Q: What does hybrid DFT (HSE06) give for AlSc3Te6 (No. 148) (remark: doubtful: it includes the strain energy of another functional's geometry)?
A: The excess enthalpy over a mechanical mixture of R-3 Sc2Te3 and R-3 Al2Te3 is 22.91 meV/atom.

Task: estimate the CAM-B3LYP result for ScAlTe3 (R-3) (remark: doubtful: it includes the strain energy of another functional's geometry).
Answer: excess enthalpy over a mechanical mixture of R-3 Sc2Te3 and R-3 Al2Te3 47.05 meV/atom